DFT results

α-cristobalite SiO₂(101) with a single-silanol density of 4.9 nm⁻², band of the bend of OH bonded to Si (mixed with the Si-O stretch of OH bonded to Si; motion of the slab's own bonds; the lower in wavenumber of 2 such; 3 modes per cell) at the reacting site after the step O-HfCl3* + glycol → O-HfCl2(OCH2CH2OH)* + HCl (earlier: HfCl4 binds at O-H and loses Cl as HCl), lateral cell size 1.6 nm²; GGA-PBEsol (remark: not checked against measurements; another conformer than in r2SCAN+rVV10; the product may have lower forms); infrared intensity (per cell, field normal to the surface) 160 km/mol